monoclinic Ag<sub>2</sub>AlGaS<sub>2</sub>Te<sub>2</sub> (C2, No. 5) by DFT-r2SCAN (remark: doubtful: two programs disagree under PBEsol) => hole effective mass (harmonic mean over directions) 0.554 m_e
(010)-oriented monoclinic Tl<sub>5</sub>F<sub>3</sub>Br<sub>2</sub> surface (C2/m, No. 12), film thickness 8.6 Å by DFT-PBEsol => surface formation energy 0.10 J m⁻²
(11-20)-oriented rhombohedral InGa<sub>3</sub>BP<sub>5</sub> surface (R3m, No. 160), film thickness 5.7 Å by DFT-HSE06 (remark: doubtful: the cells may differ in a second way, such as a distortion that only some of them made, so their differences needn't come from the stated change) => computed direct band gap 0.851 eV
monoclinic Hf<sub>3</sub>Zr<sub>3</sub>B<sub>3</sub>N<sub>2</sub> (Cm, No. 8) by DFT-r2SCAN => E<sub>form</sub> -1.11 eV/atom
PtB, (11-20) film, about 9 Å thick, with Pd for the outermost Pt by DFT-HSE06 (remark: doubtful) => density of states within about 0.2 eV of the Fermi energy 0.154 states/eV per atom
monoclinic In<sub>3</sub>Al<sub>2</sub>P<sub>5</sub> (C2, No. 5) by MS0 (remark: doubtful) => m<sub>e</sub>* 0.37 m_e
orthorhombic SrPbSn<sub>2</sub>O<sub>6</sub> (Imm2, No. 44), neutral vacant tin site (VSn), supercell size: 30 atoms by DFT (LDA) => computed largest eigenvalue gap in the neighborhood of the Fermi level 1.078 eV, computed electronic gap between occupied and empty levels 0.396 eV
monoclinic Ti<sub>3</sub>Co<sub>2</sub>Ni (C2/c, No. 15) by vdW-DF2 => density of states within about 0.4 eV of the Fermi energy 0.813 states/eV per atom